First-principles data

When interstitial W (W_{i}) in wurtzite aluminium nitride (No. 186) (neutral) is calculated with HSE (remark: from a small supercell, whose images affect the defect strongly), the distance from W to N (the 3 nearest N) is 2.19 Å, the stretching force constant between W and N (the 3 nearest N) is 14.5 eV/Å², the distance from W to Al (the 3 nearest Al) is 2.28 Å, the stretching force constant between W and Al (the 3 nearest Al) is 16.2 eV/Å², the distance from W to N (the 4th to 6th nearest N) is 2.32 Å and the stretching force constant between W and N (the 4th to 6th nearest N) is 6.2 eV/Å².